| crystal | system | method | ⟨d(S-Cu)⟩ to the surface before the kick [angstrom] | net atomic charge from Bader analysis of the S atom about to be kicked [e] | mean Bader charge ⟨q_Cu⟩ of its bonding partners before the recoil [e] |
|---|---|---|---|---|---|
| initially clean Cu(110) surface with S at a coverage of 1.4 × 10¹⁴ cm⁻² | recoil ejection of S from the surface, kick along the outward normal to the S atom, which has 5 S-Cu bonds to the surface and is outermost, 0.72 nm² cell at 0 K | r²SCAN | 2.36 | -0.72 | 0.13 |